Crystal	Space group	Method	Result
Li6CuB4O10	P-1	r²SCAN	root-mean-square displacement of boron atoms along a at 298 K 0.100 angstrom; root mean square displacement (RMSD) of B along the crystallographic b axis at 298 K 0.083 angstrom; root mean square atomic displacement (B, ∥ c, 298 K) 0.075 angstrom; root-mean-square displacement of oxygen atoms along a at 298 K 0.126 angstrom; root mean square displacement (RMSD) of O along the crystallographic b axis at 298 K 0.093 angstrom; root mean square atomic displacement (O, ∥ c, 298 K) 0.080 angstrom
CaY2Te2Se2	P2/m	r2SCAN+rVV10	root-mean-square displacement of tellurium atoms along a at 298 K 0.101 angstrom; root mean square displacement (RMSD) of Te along the crystallographic b axis at 298 K 0.090 angstrom; root mean square atomic displacement (Te, ∥ c, 298 K) 0.101 angstrom; root-mean-square displacement of selenium atoms along a at 298 K 0.093 angstrom; root mean square displacement (RMSD) of Se along the crystallographic b axis at 298 K 0.101 angstrom; root mean square atomic displacement (Se, ∥ c, 298 K) 0.097 angstrom
Sr2GdMoO6	P21/c	r2SCAN+U	root-mean-square displacement of molybdenum atoms along a at 298 K 0.059 angstrom; root mean square displacement (RMSD) of Mo along the crystallographic b axis at 298 K 0.057 angstrom; root mean square atomic displacement (Mo, ∥ c, 298 K) 0.060 angstrom; root-mean-square displacement of oxygen atoms along a at 298 K 0.090 angstrom; root mean square displacement (RMSD) of O along the crystallographic b axis at 298 K 0.096 angstrom; root mean square atomic displacement (O, ∥ c, 298 K) 0.094 angstrom
Sr2PtRuO6	C2/m	r²SCAN	root-mean-square displacement of strontium atoms along a at 298 K 0.088 angstrom; root mean square displacement (RMSD) of Sr along the crystallographic b axis at 298 K 0.092 angstrom; root mean square atomic displacement (Sr, ∥ c, 298 K) 0.081 angstrom; root-mean-square displacement of platinum atoms along a at 298 K 0.067 angstrom; root mean square displacement (RMSD) of Pt along the crystallographic b axis at 298 K 0.057 angstrom; root mean square atomic displacement (Pt, ∥ c, 298 K) 0.058 angstrom
Na3BaSr2Sb3	Amm2	r2SCAN+rVV10	root-mean-square displacement of strontium atoms along a at 298 K 0.114 angstrom; root mean square displacement (RMSD) of Sr along the crystallographic b axis at 298 K 0.117 angstrom; root mean square atomic displacement (Sr, ∥ c, 298 K) 0.111 angstrom; root-mean-square displacement of antimony atoms along a at 298 K 0.099 angstrom; root mean square displacement (RMSD) of Sb along the crystallographic b axis at 298 K 0.106 angstrom; root mean square atomic displacement (Sb, ∥ c, 298 K) 0.110 angstrom
Al2V2O7	C2/c	r2SCAN+U	root-mean-square displacement of aluminum atoms along a at 298 K 0.075 angstrom; root mean square displacement (RMSD) of Al along the crystallographic b axis at 298 K 0.072 angstrom; root mean square atomic displacement (Al, ∥ c, 298 K) 0.074 angstrom; root-mean-square displacement of vanadium atoms along a at 298 K 0.088 angstrom; root mean square displacement (RMSD) of V along the crystallographic b axis at 298 K 0.075 angstrom; root mean square atomic displacement (V, ∥ c, 298 K) 0.083 angstrom
marcasite-type ruthenium dinitride	-	r²SCAN	root-mean-square displacement of ruthenium atoms along a at 298 K 0.047 angstrom; root mean square displacement (RMSD) of Ru along the crystallographic b axis at 298 K 0.046 angstrom; root mean square atomic displacement (Ru, ∥ c, 298 K) 0.058 angstrom; root-mean-square displacement of nitrogen atoms along a at 298 K 0.055 angstrom; root mean square displacement (RMSD) of N along the crystallographic b axis at 298 K 0.059 angstrom; root mean square atomic displacement (N, ∥ c, 298 K) 0.065 angstrom
Si5O(PO4)6 (silicon oxide phosphate)	R-3	r²SCAN	root mean square atomic displacement (Si, ∥ c, 298 K) 0.062 angstrom; rms displacement of Si perpendicular to c at 298 K 0.061 angstrom; root mean square atomic displacement (P, ∥ c, 298 K) 0.058 angstrom; rms displacement of P perpendicular to c at 298 K 0.058 angstrom; root mean square atomic displacement (O, ∥ c, 298 K) 0.082 angstrom; rms displacement of O perpendicular to c at 298 K 0.082 angstrom
CsMnCl3·2H2O	Pcca	r2SCAN+U	root-mean-square displacement of chlorine atoms along a at 298 K 0.137 angstrom; root mean square displacement (RMSD) of Cl along the crystallographic b axis at 298 K 0.172 angstrom; root mean square atomic displacement (Cl, ∥ c, 298 K) 0.148 angstrom
Sm2MnTiO6	P21/c	r2SCAN+U	root-mean-square displacement of titanium atoms along a at 298 K 0.064 angstrom; root mean square displacement (RMSD) of Ti along the crystallographic b axis at 298 K 0.065 angstrom; root mean square atomic displacement (Ti, ∥ c, 298 K) 0.064 angstrom; root-mean-square displacement of oxygen atoms along a at 298 K 0.080 angstrom; root mean square displacement (RMSD) of O along the crystallographic b axis at 298 K 0.078 angstrom; root mean square atomic displacement (O, ∥ c, 298 K) 0.082 angstrom
NaHgPO4	Cmcm	r²SCAN	root-mean-square displacement of phosphorus atoms along a at 298 K 0.081 angstrom; root mean square displacement (RMSD) of P along the crystallographic b axis at 298 K 0.089 angstrom; root mean square atomic displacement (P, ∥ c, 298 K) 0.073 angstrom; root-mean-square displacement of oxygen atoms along a at 298 K 0.117 angstrom; root mean square displacement (RMSD) of O along the crystallographic b axis at 298 K 0.114 angstrom; root mean square atomic displacement (O, ∥ c, 298 K) 0.100 angstrom
LiGaI3	P21/m	r2SCAN+rVV10	root-mean-square displacement of iodine atoms along a at 298 K 0.149 angstrom; root mean square displacement (RMSD) of I along the crystallographic b axis at 298 K 0.159 angstrom; root mean square atomic displacement (I, ∥ c, 298 K) 0.166 angstrom
Sr3V2H2O5	Immm	r²SCAN	root-mean-square displacement of oxygen atoms along a at 298 K 0.091 angstrom; root mean square displacement (RMSD) of O along the crystallographic b axis at 298 K 0.075 angstrom; root mean square atomic displacement (O, ∥ c, 298 K) 0.070 angstrom; root-mean-square displacement of hydrogen atoms along a at 298 K 0.109 angstrom; root mean square displacement (RMSD) of H along the crystallographic b axis at 298 K 0.158 angstrom; root mean square atomic displacement (H, ∥ c, 298 K) 0.161 angstrom
RbGeBr3 (rubidium germanium bromide)	Pna21	r2SCAN+rVV10	root-mean-square displacement of bromine atoms along a at 298 K 0.203 angstrom; root mean square displacement (RMSD) of Br along the crystallographic b axis at 298 K 0.202 angstrom; root mean square atomic displacement (Br, ∥ c, 298 K) 0.198 angstrom
3R-molybdenum sulfide selenide	-	r2SCAN+rVV10	root mean square atomic displacement (Mo, ∥ c, 298 K) 0.079 angstrom; rms displacement of Mo perpendicular to c at 298 K 0.061 angstrom; root mean square atomic displacement (Se, ∥ c, 298 K) 0.082 angstrom; rms displacement of Se perpendicular to c at 298 K 0.072 angstrom; root mean square atomic displacement (S, ∥ c, 298 K) 0.082 angstrom; rms displacement of S perpendicular to c at 298 K 0.075 angstrom
Ba2SnOF6	Cc	r²SCAN	root-mean-square displacement of oxygen atoms along a at 298 K 0.132 angstrom; root mean square displacement (RMSD) of O along the crystallographic b axis at 298 K 0.100 angstrom; root mean square atomic displacement (O, ∥ c, 298 K) 0.072 angstrom; root-mean-square displacement of fluorine atoms along a at 298 K 0.125 angstrom; root mean square displacement (RMSD) of F along the crystallographic b axis at 298 K 0.125 angstrom; root mean square atomic displacement (F, ∥ c, 298 K) 0.122 angstrom
Li-natrolite (Li2Al2Si3O10·2H2O)	-	r²SCAN	root-mean-square displacement of lithium atoms along a at 298 K 0.137 angstrom; root mean square displacement (RMSD) of Li along the crystallographic b axis at 298 K 0.173 angstrom; root mean square atomic displacement (Li, ∥ c, 298 K) 0.156 angstrom; root-mean-square displacement of aluminum atoms along a at 298 K 0.089 angstrom; root mean square displacement (RMSD) of Al along the crystallographic b axis at 298 K 0.075 angstrom; root mean square atomic displacement (Al, ∥ c, 298 K) 0.086 angstrom
BiAuO3	Pnma	r2SCAN+rVV10	root-mean-square displacement of bismuth atoms along a at 298 K 0.094 angstrom; root mean square displacement (RMSD) of Bi along the crystallographic b axis at 298 K 0.079 angstrom; root mean square atomic displacement (Bi, ∥ c, 298 K) 0.082 angstrom; root-mean-square displacement of gold atoms along a at 298 K 0.090 angstrom; root mean square displacement (RMSD) of Au along the crystallographic b axis at 298 K 0.068 angstrom; root mean square atomic displacement (Au, ∥ c, 298 K) 0.075 angstrom
NaUO3 (sodium uranate(V))	Pnma	r2SCAN+U	root-mean-square displacement of oxygen atoms along a at 298 K 0.101 angstrom; root mean square displacement (RMSD) of O along the crystallographic b axis at 298 K 0.102 angstrom; root mean square atomic displacement (O, ∥ c, 298 K) 0.097 angstrom
β-Y2NCl3	-	r²SCAN	root-mean-square displacement of chlorine atoms along a at 298 K 0.116 angstrom; root mean square displacement (RMSD) of Cl along the crystallographic b axis at 298 K 0.112 angstrom; root mean square atomic displacement (Cl, ∥ c, 298 K) 0.112 angstrom
YMnF5	C2/c	r2SCAN+U	root-mean-square displacement of fluorine atoms along a at 298 K 0.147 angstrom; root mean square displacement (RMSD) of F along the crystallographic b axis at 298 K 0.143 angstrom; root mean square atomic displacement (F, ∥ c, 298 K) 0.151 angstrom
Ba5Bi3F	I4/mcm	r2SCAN+rVV10	root mean square atomic displacement (Ba, ∥ c, 298 K) 0.145 angstrom; rms displacement of Ba perpendicular to c at 298 K 0.137 angstrom; root mean square atomic displacement (Bi, ∥ c, 298 K) 0.126 angstrom; rms displacement of Bi perpendicular to c at 298 K 0.117 angstrom; root mean square atomic displacement (F, ∥ c, 298 K) 0.114 angstrom; rms displacement of F perpendicular to c at 298 K 0.133 angstrom
InTe	R-3m	r2SCAN+rVV10	root mean square atomic displacement (In, ∥ c, 298 K) 0.157 angstrom; rms displacement of In perpendicular to c at 298 K 0.141 angstrom; root mean square atomic displacement (Te, ∥ c, 298 K) 0.159 angstrom; rms displacement of Te perpendicular to c at 298 K 0.131 angstrom
Mg2Cr3VS8	R-3m	r²SCAN	root mean square atomic displacement (Mg, ∥ c, 298 K) 0.095 angstrom; rms displacement of Mg perpendicular to c at 298 K 0.094 angstrom; root mean square atomic displacement (Cr, ∥ c, 298 K) 0.083 angstrom; rms displacement of Cr perpendicular to c at 298 K 0.081 angstrom; root mean square atomic displacement (V, ∥ c, 298 K) 0.079 angstrom; rms displacement of V perpendicular to c at 298 K 0.091 angstrom